First-principles data

crystal & space group & theory & remark & formation energy referenced to the P4/mmm phases of CaYRh$_{2}$ and CaLuRh$_{2}$ [meV/atom] \\
\hline
Ca3Y2LuRh6 & Cmmm & WC & doubtful: it includes the strain energy of another functional's geometry & 1.195 \\